MoF_ads on molybdenum (321) by optB88-vdW//rev-vdW-DF2 (remark: the same calculation in rev-vdW-DF2 missed its lab check) → formation energy (against Mo(s), HF(g) and H2(g)) -1.29 eV
CH2C(O)CHC(CH2)O_ads on ruthenium (10-11) by r2SCAN+rVV10//rev-vdW-DF2 (remark: the same calculation in rev-vdW-DF2 missed its lab check) → formation energy (against CH4(g), H2O(g) and H2(g)) 3.58 eV
oxygen interstitial (O_i) in amorphous InGaZnO4, peroxide site, bond lengths at q = 0: O–In 2.16 and 2.40 Å on one end, O–Ga 1.86 Å and O–In 2.24 Å on the other, EF = EC, μ_O = ½E(O2) by HISS (remark: a learned potential made the glass; not checked against measurements, and a related check on crystals missed; one site in one model) → formation energy (charge 0) 0.94 eV, formation energy (charge -2) -2.53 eV